SrAuIn2Ge [No. 107]
functional: HSE06
bulk modulus B: 58 GPa

SrAg2Al [No. 166]
functional: r2SCAN
electrical resistivity at 300 K: 11.4 micro-ohm cm

Ca2FeO3 [P-3m1]
functional: PBEsol
remark: without LO-TO splitting
maximum zone-center phonon frequency (no LO-TO splitting): 497 cm-1

cobalt(II) oxide [No. 131], on the lattice of CrO
functional: PBEsol+SOC
magnetic moment per atom: 0.53 μ_B/atom

calcium metatantalate [No. 12]
functional: PBEsol+U
remark: doubtful
hole effective mass (harmonic mean over directions): 1.357 m₀

ZrAuGe2 [P4/nmm]
functional: mBEEF
remark: doubtful: the cell isn't fully relaxed
atomic volume: 17.6 Å³ per atom

Fr2Li3I2Br3 [No. 12]
functional: r²SCAN+D3(BJ)-ATM
atomic volume: 34.7 Å³ per atom

hafnium silicate [No. 186]
functional: HSE06
theoretical minimum vertical band gap: 6.363 eV

ordered HgSe0.5Te0.5 [No. 160], +1.5% biaxial strain in the (11-20) plane
functional: PBEsol
min. optical phonon freq. at Γ (imag. as negative): 18.88 cm-1

zirconium tetrafluoride [No. 43]
functional: AM05
theoretical band gap: 6.21 eV

Ni2AuCd [P4/mmm], -1% uniaxial strain along [100]
functional: PBEsol
min. optical phonon freq. at Γ (imag. as negative): 92.23 cm-1

ordered Rb0.5K0.5BiF4 [No. 12]
functional: r²SCAN+D3(BJ)
remark: doubtful: it includes the strain energy of another functional's geometry
E_f: -2.78 eV per atom